DFT results

1. oxygen incorporated interstitially at the asymmetric Σ75 (3 -4 0)/(2 -11 10) interface between CsCl-type RuAl grains misoriented by 52.2°, site no. 115 of 127 in order of increasing energy from a machine-learning potential, 0.75 solutes per nm²: r2SCAN + Landauer transport (remark: this method missed its lab check on pure metals' clean boundaries) change in specific resistance relative to the clean grain boundary 0.171 fΩ m², ASR (area-specific resistance) 1.51 fΩ m², mean electron reflection probability for incidence from the (3 -4 0) grain 67.2 %, mean electron reflection probability for incidence from the (2 -11 10) grain 67.3 %, areal Landauer conductance 0.4450 ×10¹⁵ S/m²
2. N at the Σ7 (321)[-111] symmetric tilt grain boundary in bcc Mo, interstitial, 2.69 solute atoms per nm²: PBEsol + Landauer transport (remark: the same calculation in r2SCAN missed its lab check on pure metals' clean boundaries; may not be converged) change in specific resistance relative to the clean grain boundary 0.114 fΩ m², ASR (area-specific resistance) 0.852 fΩ m², average electron reflection coefficient 51.2 %, areal Landauer conductance 0.6010 ×10¹⁵ S/m²
3. Sc solutes at the symmetric Σ11 (113)[1-10] tilt boundary in fcc Cu, on Cu sites, solute coverage 4.72 atoms/nm²: PBEsol + Landauer transport (remark: the same calculation in r2SCAN missed its lab check on pure metals' clean boundaries; may not be converged) change in specific resistance relative to the clean grain boundary 0.433 fΩ m², ASR (area-specific resistance) 0.498 fΩ m², average electron reflection coefficient 36.1 %, areal Landauer conductance 0.7259 ×10¹⁵ S/m²
4. Cu impurity in the Σ = 7 (0001) twist grain boundary of hcp ruthenium, on Ru sites, solute coverage 0.75 atoms/nm²: LAK + Landauer transport (remark: the same calculation in r2SCAN missed its lab check on pure metals' clean boundaries; may not be converged) change in specific resistance relative to the clean grain boundary 0.007 fΩ m², ASR (area-specific resistance) 0.640 fΩ m², average electron reflection coefficient 52.0 %, areal Landauer conductance 0.8125 ×10¹⁵ S/m²
5. interstitial H at the (011) twin boundary in C54 TiSi2, 3.53 solute atoms per nm², with a the shortest axis and c the longest: r2SCAN + Landauer transport (remark: this method missed its lab check on pure metals' clean boundaries) change in specific resistance relative to the clean grain boundary -0.082 fΩ m², ASR (area-specific resistance) 0.741 fΩ m², average electron reflection coefficient 31.2 %, areal Landauer conductance 0.4211 ×10¹⁵ S/m²
6. W substituting for Al at the Σ5 (310)[001] symmetric tilt grain boundary in CsCl-type NiAl, 1.29 solute atoms per nm²: PBEsol + Landauer transport (remark: the same calculation in r2SCAN missed its lab check on pure metals' clean boundaries; may not be converged) change in specific resistance relative to the clean grain boundary 0.36 fΩ m², ASR (area-specific resistance) 0.916 fΩ m², average electron reflection coefficient 48.0 %, areal Landauer conductance 0.5237 ×10¹⁵ S/m²
7. Al at the Σ3 (112)[1-10] symmetric tilt grain boundary in fcc Rh, substituting for Rh, 5.65 solute atoms per nm²: PBEsol + Landauer transport (remark: the same calculation in r2SCAN missed its lab check on pure metals' clean boundaries; may not be converged) change in specific resistance relative to the clean grain boundary 0.199 fΩ m², ASR (area-specific resistance) 0.584 fΩ m², average electron reflection coefficient 57.3 %, areal Landauer conductance 0.9810 ×10¹⁵ S/m²
8. Cl substituting for Al at the Σ5 (310)[001] symmetric tilt grain boundary in L12 Al3Sc, 0.95 solute atoms per nm²: PBEsol + Landauer transport (remark: the same calculation in r2SCAN missed its lab check on pure metals' clean boundaries; may not be converged) change in specific resistance relative to the clean grain boundary -0.020 fΩ m², ASR (area-specific resistance) 1.74 fΩ m², average electron reflection coefficient 50.3 %, areal Landauer conductance 0.2888 ×10¹⁵ S/m²
9. Sc at the Σ5 (210)[001] symmetric tilt grain boundary in fcc Ir, on Ir sites, solute coverage 1.21 atoms/nm²: LAK + Landauer transport (remark: the same calculation in r2SCAN missed its lab check on pure metals' clean boundaries; may not be converged) change in specific resistance relative to the clean grain boundary 0.073 fΩ m², ASR (area-specific resistance) 0.558 fΩ m², average electron reflection coefficient 53.0 %, areal Landauer conductance 0.9496 ×10¹⁵ S/m²
10. B interstitial at the (101) twin boundary of MnP-type NiSi, solute coverage of 0.99 nm⁻²: PBEsol + Landauer transport (remark: the same calculation in r2SCAN missed its lab check on pure metals' clean boundaries; a lower structure may exist; may not be converged) change in specific resistance relative to the clean grain boundary -0.2 fΩ m², ASR (area-specific resistance) 1.40 fΩ m², average electron reflection coefficient 47.0 %, areal Landauer conductance 0.3349 ×10¹⁵ S/m²
11. asymmetric Σ75 CSL boundary (3 -4 0)/(2 -11 10) (52.2°) with O solute atoms in BCC W, lowest-energy decoration found, 2.66 solute atoms per nm²: LAK + Landauer transport (remark: the same calculation in r2SCAN missed its lab check on pure metals' clean boundaries; the solute changed the boundary's structure; a lower structure may exist) change in specific resistance relative to the clean grain boundary 0.090 fΩ m², ASR (area-specific resistance) 2.09 fΩ m², mean electron reflection probability for incidence from the (3 -4 0) grain 59.8 %, mean electron reflection probability for incidence from the (2 -11 10) grain 59.6 %, areal Landauer conductance 0.2854 ×10¹⁵ S/m²
12. C at the asymmetric 61.9° grain boundary (1 -5 5)/(-7 -1 1) (Σ17) in fluorite CoSi2, lowest-energy decoration found, 3.96 solute atoms per nm²: LAK + Landauer transport (remark: the same calculation in r2SCAN missed its lab check on pure metals' clean boundaries; a lower structure may exist; may not be converged) change in specific resistance relative to the clean grain boundary -0.9 fΩ m², ASR (area-specific resistance) 2.19 fΩ m², mean electron reflection probability for incidence from the (1 -5 5) grain 63.6 %, mean electron reflection probability for incidence from the (-7 -1 1) grain 63.1 %, areal Landauer conductance 0.2893 ×10¹⁵ S/m²